DFT-HSE06 gives a Ge dangling bond (backed by two Si and one Ge) with added Cl near the interface of SiO2 on relaxed Si0.25Ge0.75(001) (0.9 Å into the Si0.25Ge0.75 from interface 1) (remark: one site in one model; shallow levels aren't counted; a lower structure may be missing) a stable charge state q for EF anywhere in the Si0.25Ge0.75 band gap of 0.00 e.